DFT results

r²SCAN run on LaYPS (No. 160), neutral yttrium interstitial, pure-element reservoirs, 52-atom supercell finished: defect formation energy = 4.93 eV
r²SCAN run on MgInBr₃ (No. 62), neutral indium-on-magnesium antisite defect, pure-element reservoirs, 40-atom supercell finished: defect formation energy = 3.02 eV
LDA run on rhombohedral InSe, selenium-site copper (site 1 of 2), 1 out of 14 finished: computed largest gap near EF = 0.423 eV, computed gap between the highest occupied and lowest unoccupied levels = 0.000 eV [expt.: undoped InSe (γ, R3m): band gap 1.25 eV (single crystal, 298 K, PL peak energy, exfoliated multilayer flake about 20 nm thick, photoluminescence)]
GGA-PBEsol run on CaRuRhC2 (I-4m2) finished: B0 = 125 GPa
r²SCAN run on CoPtNi₂Al₄ (No. 99), (110) surface, 6.1 Å thick film finished: mean distance to the closest neighbouring atom = 2.466 Å, separation of the film's two opposite outermost atomic planes = 4.438 Å, minimum interatomic distance = 2.372 Å
BLYP run on Au₇Ag₂In₂ (No. 12), (110) surface, 12.4 Å thick film (remark: doubtful: it includes the strain energy of another functional's geometry) finished: surface energy γ = 0.47 J/m²
GGA-PBEsol run on YScIr (No. 189) finished: computed VBM–CBM gap = 0.00 eV
GGA-PBEsol run on La6Sn2NO (Fm-3m), F substituting for O, 1 in 4 (remark: doubtful) finished: energy of substitution = 0.85 eV
GGA-PBEsol run on Fe4RuSi7 (I4/mmm), middle pair finished: density of states N(E) averaged over approximately EF ± 0.4 eV = 0.661 states/eV per atom, DOS spin polarization near EF = -2.42 %, total spin moment per cell = 1.359 Bohr magnetons, largest on-site spin moment = 0.233 Bohr magnetons, pair interaction energy E_int (negative values indicate attraction) = 1.206 eV
HSE run on SrCa₃Zn (No. 8), neutral strontium interstitial, 30 atoms per supercell finished: density of states N(E) averaged over approximately EF ± 0.4 eV = 0.867 states/eV per atom
LDA run on ordered AlP₀.₄Sb₀.₆ (No. 160), (112̄0) surface, 4.2 Å thick film (remark: doubtful: it includes the strain energy of another functional's geometry) finished: surface energy γ = 0.61 J/m²
r²SCAN run on famatinite-type In₀.₂₅Ga₀.₇₅P (No. 121) finished: a-axis length = 5.565 Å, c-axis lattice parameter = 11.11 Å
rev-vdW-DF2 run on Sn2InSbTe5 (P21) (remark: doubtful) finished: electron band mass = 0.37 m_e
optPBE-vdW run on BaRh₂GaAs (No. 107) finished: density of states N(E) averaged over approximately EF ± 0.4 eV = 0.353 states/eV per atom
GGA-PBEsol run on WRh₃Al₂ (No. 123) (remark: without LO-TO splitting) finished: highest phonon wavenumber at q = 0 (without LO–TO splitting) = 386 cm-1
WC run on Pt₂CuZn (No. 166), neutral vacant copper site, pure-element reservoirs, 36-atom supercell (remark: doubtful: it includes the strain energy of another functional's geometry) finished: defect formation energy = 1.29 eV
BEEF-vdW run on Ti₂V₄MoWSi₄ (No. 8) finished: formation enthalpy = -0.25 eV atom⁻¹
HSE run on Zr₃RhNiAuZn₃ (No. 143), neutral gold-on-zinc antisite defect, pure-element reservoirs, 27-atom supercell (remark: doubtful: it includes the strain energy of another functional's geometry) finished: defect formation energy = 0.02 eV
r2SCAN+D3(BJ) run on MgSO4 (I-4) finished: computed Eg^dir = 6.328 eV
GGA-PBEsol run on ZrIrCu (No. 63), (100) surface, 8.4 Å thick film finished: workfunction = 4.50 eV
vdW-DF2 run on B₄P₂AsSb (No. 160), (112̄0) surface, 6.7 Å thick film finished: IP = 5.52 eV
GGA-PBEsol run on Sn₂HgBi₂ (No. 127), (100) surface, 12.9 Å thick film (remark: doubtful) finished: workfunction = 4.07 eV
GGA-PBEsol run on Ca₆RuO₈ (No. 139), neutral interstitial hydrogen, 30 atoms per supercell finished: largest atomic shift in the host crystal = 0.469 Å
MACE-MPA-0 (machine-learned potential) run on KBiSe₂ (No. 160) finished: elastic stiffness constant C44 = 13.99 GPa, Poisson's ratio νH in the Hill approximation = 0.284, longitudinal sound speed in the polycrystalline material = 3.127 km/s, aggregate shear-wave velocity VS = 1.717 km/s, Debye temperature from elastic constants = 180.2 K